pristine Cu(111), ordered monolayer of the phosphonic acid C12H27O3P (R-PO(OH)2 → RPO3H* + ½ H2, R = dodecyl), 4.55 molecules per nm², 1 per cell
functional: optB88-vdW on rev-vdW-DF2 geometries
remark: this kind of calculation missed its lab check; such changes were mostly too negative; noisy by about 0.05 eV
work function difference (coated minus uncoated): -0.96 eV

clean monoclinic HfO2(001), ordered monolayer of the thiol C6H6S (R-SH → RS* + H*, R = phenyl, H* on a surface anion), 3.79 molecules per nm², 2 per cell
functional: rev-vdW-DF2
remark: this kind of calculation missed its lab check; such changes were mostly too negative
coating-induced work function change Δφ from the vacuum level shift under flat-band conditions: -1.32 eV